Simulation summary

crystal; symmetry; case; functional; result
In2SiS2Se; #2; -; r²SCAN+rVV10; "lattice constant a 6.388 Å; lattice parameter b 6.668 Å; c lattice constant 8.233 Å; density 4.297 g cm⁻³; average distance from each atom to its closest neighbor 2.387 Å; mean interlayer spacing ⟨d⟩ 5.899 Å"
Ta4MoS10; #160; vanadium dopant on a Ta site (site 4 of 4), 25% V-doped; r²SCAN+D3(BJ); "lattice constant a 3.270 Å; c lattice constant 90.95 Å; ⟨dNN⟩ (dopant site, 6-fold coordination) 2.382 Å; relative change in mean atomic volume -1.793 %"
Na2CdSTe; #156; N_S, 25% N-doped; DFT-r2SCAN; "lattice constant a 4.536 Å; c lattice constant 7.183 Å; ⟨dNN⟩ (dopant site, 7-fold coordination) 2.737 Å; relative change in mean atomic volume -2.499 %"
AgCd2GaS4; #121; Al_Cd, substituted fraction x = 1/8; DFT-r2SCAN; "lattice constant a 5.813 Å; c lattice constant 11.03 Å; ⟨dNN⟩ (dopant site, 4-fold coordination) 2.293 Å; relative change in mean atomic volume -0.545 %"
BaHBr2; P2/m; -; DFT-HSE06; "lattice constant a 5.466 Å; lattice parameter b 5.510 Å; c lattice constant 7.780 Å"
MgCd2Zn4O7; #8; -; DFT-PBEsol; "lattice constant a 10.31 Å; lattice parameter b 3.082 Å; c lattice constant 9.398 Å"
SrCdSbBr; #12; -; DFT-PBEsol; "lattice constant a 8.147 Å; lattice parameter b 4.707 Å; c lattice constant 13.42 Å; density 5.296 g cm⁻³; average distance from each atom to its closest neighbor 2.957 Å; average distance from Sr to its 6 nearest neighbors 3.201 Å"
ordered inverse spinel Mg2TiO4; -; Ga_Ti, substituted fraction x = 1/4; DFT-r2SCAN; "lattice constant a 5.960 Å; c lattice constant 8.435 Å; ⟨dNN⟩ (dopant site, 6-fold coordination) 1.995 Å; relative change in mean atomic volume 0.051 %"